Simulation summary

1. wurtzite AlN (P63mc), Tc on Al's site, charge +2, spin 1, about C3v symmetry, nucleus: Al with 4 N at 1.86 to 1.96 Å, 3.18 Å from the atom with the most spin, mean of 6 alike: PBEsol on HSE06 geometries (remark: the isotropic part lacks core polarization) ²⁷Al Fermi contact coupling A_iso 9.67 MHz, ²⁷Al dipolar hyperfine coupling b (A_∥ = a_iso + 2b) 1.33 MHz
2. theta-Al2O3 (C2/m), Hf on Al's site next to Si on Al's site, charge +1, spin 1/2, on the Al site with 4 O at a mean 1.77 Å and the Al site with 6 O at a mean 1.93 Å, about Cs symmetry, nucleus: Al with 4 O at 1.76 to 1.79 Å, 2.99 Å from the atom with the most spin, mean of 2 alike: DD-PBE0 on HSE06 geometries (remark: this charge is never the stable one; the isotropic part lacks core polarization) ²⁷Al Fermi contact coupling A_iso 7.83 MHz, ²⁷Al dipolar hyperfine coupling b (A_∥ = a_iso + 2b) 5.40 MHz